* AlZn2Au4 (I4/mmm), +0.8% equibiaxial strain in (001): DFT (PBEsol) (remark: doubtful) strain energy 0.368 meV/atom
* Mo2V2TaSi10 (I4/mmm): MACE-MPA-0 (machine-learned potential) mean atomic volume 13.4 Å3/atom